DFT results

We ran HSE06 on Sc2O2Te (I4/mmm, #139) and found that its calculated smallest direct gap is 2.494 eV.